Simulation summary

DD-PBE0 on HSE06 geometries run on wurtzite ZnO (P63mc), Ag on Zn's site next to interstitial H, charge +1, spin 1/2, about Cs symmetry, nucleus: Zn with 4 O at 1.96 to 2.01 Å, 3.76 Å from the atom with the most spin (remark: sensitive to the k-mesh; the isotropic part lacks core polarization) finished: isotropic ⁶⁷Zn hyperfine coupling a = -4.54 MHz, axial ⁶⁷Zn hyperfine coupling b (A∥ = a + 2b) = 1.26 MHz